DFT results

| Compound | Symmetry | Functional | Formation energy [eV/atom] |
|---|---|---|---|
| Al2GaSe3Br2 | P-3m1 | r2SCAN+D4 | -1.01 |